Computed values

crystal & symmetry & theory & remark & mixing energy relative to CdZn$_{3}$Se$_{2}$Te$_{2}$ and CdMg$_{3}$Se$_{2}$Te$_{2}$ in the Cmm2 structure [meV atom⁻¹] \\
\hline
orthorhombic CdMgZn$_{2}$Se$_{2}$Te$_{2}$ & Cmm2 & r2SCAN & doubtful: it includes the strain energy of another functional's geometry & 6.018 \\